Calculated properties

At the DFT (LDA) level, neutral V_{Al} (site 2 of 2) in ordered In0.25Ga0.25Al0.5N (Pm) (32-atom cell) shows a cell spin magnetic moment of 3 μB and a largest atomic spin magnetic moment of 0.670 μB.
At the DFT-r2SCAN level, N_{O} (next to 2 Ta) in K2TaSbO6 (P4/mmm) (8.33% N) shows a cell spin magnetic moment of 1.031 μB and a largest atomic spin magnetic moment of 0.642 μB.
At the DFT-PBE level, neutral V_{Ga} in ordered InGa0.5Al0.5O3 (R3) (40-atom cell) shows a cell spin magnetic moment of 2.999 μB and a largest atomic spin magnetic moment of 0.377 μB.
According to revPBE+D3(BJ), Ag_{Mg} in CaMgF4 (Cmmm) (1 in 4) has a cell spin magnetic moment of 1 μB and a largest atomic spin magnetic moment of 0.567 μB.
At the DFT-PBE level, a neutral Ti vacancy in TiSiO4 (F-43m) (24-atom cell) shows a cell spin magnetic moment of 4 μB and a largest atomic spin magnetic moment of 0.672 μB.
At the DFT-PBE level, neutral V_{In} in ordered ScIn0.5Ga0.5O3 (R3) (40-atom cell) shows a cell spin magnetic moment of 3 μB and a largest atomic spin magnetic moment of 0.506 μB.
According to DFT-PBEsol, neutral V_{Sb} (site 3 of 3) in a sheet of ScSb3Se2Te4 (20-atom cell) (remark: doubtful: the cell, or its vacuum, may be too small for this result) has a cell spin magnetic moment of 1 μB and a largest atomic spin magnetic moment of 0.204 μB.
At the PBE+D4 level, Se_{Br} in CaCl2-type CaBr2 (1 in 16) shows a cell spin magnetic moment of 1 μB and a largest atomic spin magnetic moment of 0.898 μB.
At the r2SCAN+D4 level, a neutral Al vacancy (next to 2 As and 2 P) in GaAl2PAs2 (Cm) (36-atom cell) (remark: doubtful: the moment doesn't fit the electron count, so bands are partly filled on this k-mesh) shows a cell spin magnetic moment of 1.556 μB and a largest atomic spin magnetic moment of 0.247 μB.
At the DFT-HSE06 level, a neutral As vacancy (next to 3 Al and 1 In) in In2Ga3Al2As7 (P1) (28-atom cell) (remark: doubtful) shows a cell spin magnetic moment of 0.000 μB and a largest atomic spin magnetic moment of 0.000 μB.
At the DFT-PBE level, Cl_{O} (next to 2 Fe and 1 Nb) in FeNbO4 (Cmmm) (under +2% of biaxial strain in the (001) plane ({001} on the underlying tetragonal axes), 1 in 16) (remark: not the ground state) shows a cell spin magnetic moment of 18.98 μB and a largest atomic spin magnetic moment of 3.882 μB.
At the DFT-PBE level, N substituting for C (site 1 of 5) in SnC (P3m1) (20% N) (remark: doubtful) shows a cell spin magnetic moment of 0.134 μB and a largest atomic spin magnetic moment of 0.034 μB.
According to DFT-PBEsol, neutral Li_{i} in Na3SbO3 (I-43m) (28-atom cell) has a cell spin magnetic moment of 1 μB and a largest atomic spin magnetic moment of 0.023 μB.
According to DFT-PBE, neutral V_{Ge} (site 2 of 6) in Ge6Si (C2/m) (42-atom cell) (remark: doubtful: the moment doesn't fit the electron count, so bands are partly filled on this k-mesh) has a cell spin magnetic moment of 0.510 μB and a largest atomic spin magnetic moment of 0.069 μB.
At the DFT-PBE level, Li_{Zn} in ordered Mg0.5Zn0.5F2 (Cmmm) (1 in 4) (remark: doubtful) shows a cell spin magnetic moment of 1 μB.
At the RPBE level, Bi substituting for Ge in SnGeS4 (I-4) (1 in 5) shows a cell spin magnetic moment of 1 μB and a largest atomic spin magnetic moment of 0.199 μB.
At the DFT-PBE level, neutral V_{Zn} (next to 3 S and 1 Se) in ordered ZnS0.5Se0.5 (R3m) (28-atom cell) (remark: doubtful) shows a cell spin magnetic moment of 0.344 μB and a largest atomic spin magnetic moment of 0.034 μB.
At the DFT-PBE level, a neutral Ta vacancy in ferroelectric LiTaO3 (R3c) (40-atom cell) shows a cell spin magnetic moment of 5 μB and a largest atomic spin magnetic moment of 0.839 μB.
At the rev-vdW-DF2+U level, a neutral Cr-on-S antisite (next to 3 Cr) in MoCrS4 (P-6m2) (24-atom cell) shows a cell spin magnetic moment of 15.99 μB and a largest atomic spin magnetic moment of 4.464 μB.
According to DFT-r2SCAN, neutral V_{N} (next to 1 Al and 5 Sc) in ordered Sc0.75Al0.25N (I4/mmm) (32-atom cell) (remark: doubtful) has a cell spin magnetic moment of 0.172 μB and a largest atomic spin magnetic moment of 0.012 μB.
At the revPBE level, neutral Br_{Si} in Sr4SiIBr3 (P-43m) (36-atom cell) (remark: doubtful) shows a cell spin magnetic moment of 0.003 μB and a largest atomic spin magnetic moment of 0.000 μB.
At the DFT-PBEsol level, a neutral O vacancy (site 3 of 3) in HfTi3O8 (C2/m) (36-atom cell) (remark: doubtful: the moment doesn't fit the electron count, so bands are partly filled on this k-mesh) shows a cell spin magnetic moment of 1.817 μB and a largest atomic spin magnetic moment of 0.236 μB.
At the DFT-PBEsol level, N_{O} (site 10 of 10) in Ta3VO10 (Pm) (5% N) shows a cell spin magnetic moment of 1 μB and a largest atomic spin magnetic moment of 0.557 μB.
At the DFT-r2SCAN level, neutral V_{Mo} (site 1 of 4) in ordered MoS1.75Se0.25 (P3m1) (48-atom cell) shows a cell spin magnetic moment of 1.901 μB and a largest atomic spin magnetic moment of 0.218 μB.
According to DFT-HSE06, Bi_{S} in ordered InTe0.25Se0.5S0.25 (P3m1) (1 in 4) (remark: doubtful) has a cell spin magnetic moment of 0.500 μB and a largest atomic spin magnetic moment of 0.086 μB.
According to WC, P_{S} in wurtzite CdS (1 in 18) (remark: doubtful) has a cell spin magnetic moment of 0.375 μB and a largest atomic spin magnetic moment of 0.129 μB.
According to DFT (LDA), neutral Cu_{i} in Li2Se (Immm) (under +0.5% of biaxial strain in the (110) plane, 24-atom cell) (remark: doubtful) has a cell spin magnetic moment of 0.001 μB and a largest atomic spin magnetic moment of 0.000 μB.
At the DFT-HSE06 level, neutral V_{O} (site 4 of 4) in KLaFeTaO6 (P4mm) (30-atom cell) (remark: not the ground state) shows a cell spin magnetic moment of 11.23 μB and a largest atomic spin magnetic moment of 3.807 μB.
At the DFT-r2SCAN level, Pb_{In} in CuPt-ordered In0.5Al0.5P (1 in 7) shows a cell spin magnetic moment of 0.994 μB and a largest atomic spin magnetic moment of 0.148 μB.
According to DFT (LDA), C substituting for N in Li3N (P6/mmm) (under +1% of biaxial strain in the (0001) plane, 1 in 8) has a cell spin magnetic moment of 1 μB and a largest atomic spin magnetic moment of 0.572 μB.
At the LDA+U level, Al_{Ni} in ilmenite NiTiO3 (1 in 8) shows a cell spin magnetic moment of 13 μB and a largest atomic spin magnetic moment of 1.658 μB.
At the LAK level, neutral V_{In} (site 1 of 2) in In2AlN3 (P3m1) (24-atom cell) shows a cell spin magnetic moment of 3 μB and a largest atomic spin magnetic moment of 0.578 μB.